DFT results

ZnSiSbAs in No. 24 by PBEsol -> mean atomic volume 24.1 Å3/atom
Sr2Mn2OTe2F2 in No. 139 by PBEsol -> mean atomic volume 19.2 Å3/atom